According to LAK with a full core hole on r2SCAN geometries, an O atom (neighbours Ga at 1.84 Å (which has 4 O), Ga at 1.95 Å (5 O), In at 2.12 Å (6 O)) in amorphous form of InGaZnO4 (no defects, quench no. 7, restructured to lower energy, spectral broadening 1 eV, energy calibration based on the experimental peak position of ZnO) (remark: not checked against measurements; a learned potential made the glass) has a cross section at the 1st of 3 maxima in the O K-edge NEXAFS spectrum of 0.96 Mb, a peak absorption cross section at the oxygen K edge (2nd peak out of 3) of 0.76 Mb and an O K-edge XAS peak height (absolute cross section, 3rd of 3 peaks) of 0.66 Mb.
According to r2SCAN with a full core hole, an O atom (neighbours Ga at 1.87 Å (which has 5 O), In at 2.18 Å (5 O), In at 2.25 Å (6 O), In at 2.30 Å (5 O)) in amorphous 3:1:1 indium-gallium-zinc oxide (melt-quench model no. 3, without defects, 1 eV smearing, energy calibration from the experimental ZnO peak position) (remark: not checked against measurements; a learned potential made the glass) has a cross section at the 1st of 3 maxima in the O K-edge NEXAFS spectrum of 1.13 Mb, a peak absorption cross section at the oxygen K edge (2nd peak out of 3) of 0.95 Mb and an O K-edge XAS peak height (absolute cross section, 3rd of 3 peaks) of 0.35 Mb.